Q: What does DFT (r2SCAN) give for monoclinic Ir$_{3}$La$_{8}$Ru$_{2}$ (space group No. 12)?
A: The mean Bader basin volume (La) is 29.2 Å³, the mean Bader basin volume (Ru) is 34.0 Å³ and the mean Bader basin volume (Ir) is 33.1 Å³.

Q: What does DFT (r2SCAN) give for tetragonal CCo$_{6}$Ge$_{2}$ (space group No. 123)?
A: The mean Bader basin volume (Co) is 10.4 Å³, the mean Bader basin volume (Ge) is 13.9 Å³ and the mean Bader basin volume (C) is 7.3 Å³.